Formula	Symmetry	Method	Compression modulus [GPa]
monoclinic SrYTi2O6	#7	r2SCAN+U	177
BeAlTiO3(BO3)	R3	r2SCAN+U	213
monoclinic CaPt3O6	#12	r2SCAN	96
Y3In3Sb2O14	C2/m	r2SCAN	179
monoclinic PdBr2 (palladium(II) bromide)	#14	r2SCAN	12
monoclinic Sr3Nb4O8Te	#11	r2SCAN	119
PrTbTe2	R-3m	r2SCAN+rVV10	67
monoclinic AgGa2Ge2As5	#5	r2SCAN	67
monoclinic LiMoF4	#14	r2SCAN+U+rVV10	59
hexagonal Ca6Ta7N14	#176	r2SCAN	204
monoclinic TlSn2Br5	#14	r2SCAN+rVV10	15
trigonal Zr4Al2C5	#164	r2SCAN	198
KHgSbTe3	Pmn21	r2SCAN	12
Al2PN	I-42d	r2SCAN	136
cubic PaMn2	#227	r2SCAN	87
orthorhombic Cs2SnSb2	#72	r2SCAN	14
rhombohedral NaSnS2	#166	r2SCAN+rVV10	49
rhombohedral YbOs3PtSb12	#148	r2SCAN	107
tetragonal Mg6Cd2SeS7	#115	r2SCAN	59
triclinic Ag2CuO4	#2	r2SCAN+U	76
tetragonal HfAl2Ge	#139	r2SCAN	118
Hf7GaO	P3m1	r2SCAN	128
elpasolite cesium sodium yttrium fluoride	#225	r2SCAN	38
rhombohedral Cu2MoO4	#148	r2SCAN+U	44